First-principles data

When the (110) surface of AlNbO4 (C2/c) (8.6 Å film) is calculated with DFT (LDA), the ionization potential (IP) is 6.55 eV.
We ran DFT (r2SCAN) on an atomically thin sheet of SnZnSe₂ (P6₃mc, #186) (1L) (remark: doubtful) and found that its ionization potential (IP) is 6.44 eV.
We ran DFT (LDA) on an atomically thin sheet of HfZr₂S₃Te₃ (P1, #1) (1L) and found that its ionization potential (IP) is 5.34 eV.
We ran DFT-PBEsol on the Cu₂ZnCl₄ (101) surface (I-42m, #121) (9.5 Å thick film) and found that its ionization potential (IP) is 5.80 eV.